Simulation summary

## tetragonal Er2MgGe2 (P4/mbm)
r²SCAN results
lightness (L*): 75
CIELAB a*: -2
b* (CIELAB color): 1
CIELAB chroma C*: 2